First-principles data

| formula | space group | case | theory | remark | substitution energy [eV] |
|---|---|---|---|---|---|
| trigonal ordered In0.75Ga0.25S | #156 | Hg dopant on an In site (site 1 of 3), 1/12 substitution | r2SCAN+rVV10 | doubtful: it includes the strain energy of another functional's geometry | 1.78 |
| orthorhombic HgZnSSe | #25 | Cl dopant on a Se site, 1/8 substitution | r²SCAN | doubtful | 0.18 |
| hexagonal MnNiP | #189 | S dopant on a P site (next to 6 Mn and 3 Ni), 1/9 substitution | PBEsol | - | 1.03 |
| trigonal InGa2N3 | #156 | Mg dopant on an In site (site 1 of 2), 1/6 substitution | PBE | doubtful: it includes the strain energy of another functional's geometry | -0.78 |